DFT results

1. ordered CoGa$_{0.5}$Al$_{0.5}$ (space group P4/mmm): optB88-vdW density of states within about 0.2 eV of the Fermi level 0.650 states/eV per atom, mean Fermi velocity 2.381 10⁵ m/s
2. Ba$_{2}$P (barium phosphide) (space group Fm$\bar{3}$m): AM05 density of states within about 0.2 eV of the Fermi level 0.770 states/eV per atom, mean Fermi velocity 3.487 10⁵ m/s